{"formula": "Na2Ag2Cl3Br", "sg": "P4/mmm", "xc": "PBEsol", "mean electronic dielectric constant ε∞": 4.147, "directionally averaged long-wavelength refractive index": 2.037}
{"formula": "reidite (ZrSiO4)", "sg": "I41/a", "xc": "LDA", "mean electronic dielectric constant ε∞": 4.577, "directionally averaged long-wavelength refractive index": 2.139, "birefringence (ne − no)": -0.014, "lab value": "ZrSiO4 (zircon, I41/amd): electronic permittivity 3.84 (above 10^12 Hz), refractive index 1.94 (orientation-averaged, visible, relative to air), size of the birefringence 0.059 (at 589 nm, high type)"}
{"formula": "Sr2CaMgO4", "sg": "I-4m2", "xc": "r²SCAN+D3(BJ)", "mean electronic dielectric constant ε∞": 3.505, "directionally averaged long-wavelength refractive index": 1.872, "birefringence (ne − no)": -0.021}
{"formula": "MgCdZn2Te2S2", "sg": "P2", "xc": "r²SCAN+D3(BJ)", "mean electronic dielectric constant ε∞": 6.106, "directionally averaged long-wavelength refractive index": 2.471}
{"formula": "Cs2TaOCl5", "sg": "I4mm", "xc": "LDA", "mean electronic dielectric constant ε∞": 2.936, "directionally averaged long-wavelength refractive index": 1.714, "birefringence (ne − no)": -0.058}
{"formula": "Sr2PtO4", "sg": "Cmmm", "xc": "LDA", "remark": "doubtful", "mean electronic dielectric constant ε∞": 4.369, "directionally averaged long-wavelength refractive index": 2.090}
{"formula": "LuSeF", "sg": "P-6m2", "xc": "SOGGA", "mean electronic dielectric constant ε∞": 6.934, "directionally averaged long-wavelength refractive index": 2.633, "birefringence (ne − no)": 0.037}
{"formula": "K2Mg2SbBi", "sg": "P4mm", "xc": "PBEsol", "remark": "doubtful", "mean electronic dielectric constant ε∞": 8.862, "orientation-averaged phonon thermal conductivity at 300 K [W/mK]": 2.398, "basal-plane (⊥ c) lattice thermal conductivity at T = 300 K [W/mK]": 3.141, "lattice thermal conductivity parallel to c (300 K) [W/mK]": 0.912, "lattice thermal conductivity (κxx + κyy + κzz)/3 at 300 K with one isotope per element [W/mK]": 2.437, "directionally averaged long-wavelength refractive index": 2.977}
{"formula": "Mg2CdZnSe3S", "sg": "Amm2", "xc": "r²SCAN+D3(BJ)-ATM", "mean electronic dielectric constant ε∞": 5.035, "directionally averaged long-wavelength refractive index": 2.244}
{"formula": "MgGeTe2", "sg": "R-3m", "xc": "PBEsol", "remark": "doubtful", "mean electronic dielectric constant ε∞": 19.28, "orientation-averaged phonon thermal conductivity at 300 K [W/mK]": 2.349, "basal-plane (⊥ c) lattice thermal conductivity at T = 300 K [W/mK]": 2.375, "lattice thermal conductivity parallel to c (300 K) [W/mK]": 2.296, "lattice thermal conductivity (κxx + κyy + κzz)/3 at 300 K with one isotope per element [W/mK]": 2.379, "directionally averaged long-wavelength refractive index": 4.391}
{"formula": "ScSbO4", "sg": "Cmmm", "xc": "AK13", "mean electronic dielectric constant ε∞": 4.024, "directionally averaged long-wavelength refractive index": 2.006}
{"formula": "thorium nitride fluoride", "sg": "R-3m", "xc": "r2SCAN", "mean electronic dielectric constant ε∞": 4.916, "directionally averaged long-wavelength refractive index": 2.217, "birefringence (ne − no)": -0.269}
{"formula": "Mg2CdZnSe4", "sg": "Amm2", "xc": "r2SCAN", "mean electronic dielectric constant ε∞": 5.222, "directionally averaged long-wavelength refractive index": 2.285}
{"formula": "Rb3YCl6", "sg": "R-3", "xc": "HLE16", "mean electronic dielectric constant ε∞": 2.086, "directionally averaged long-wavelength refractive index": 1.444, "birefringence (ne − no)": 0.005}
{"formula": "ZrGeO4", "sg": "Cmmm", "xc": "HLE16", "mean electronic dielectric constant ε∞": 4.470, "directionally averaged long-wavelength refractive index": 2.114}
{"formula": "CsBeBr3", "sg": "Cmc21", "xc": "r2SCAN", "mean electronic dielectric constant ε∞": 2.792, "directionally averaged long-wavelength refractive index": 1.671}